DFT results

Ca3Ag3As2Sb (P31m), neutral missing Ca atom (v_Ca), 27-atom cell, from the pure elements by PET-OMAD-S (machine-learned potential) -> defect formation energy 3.2 eV